Compound & System & Functional & Remark & Bulk-to-segregation-site energy difference for the solute, substitutional in bulk RuAl as reference (negative = exothermic segregation) [eV] \\
\hline
Ru substituting for Al at the Σ7 (321)[-111] symmetric tilt grain boundary in CsCl-type RuAl & substituting on the most compressed Al site, one antisite atom per 1.00 nm² & r²SCAN & not checked against measurements & -0.30 \\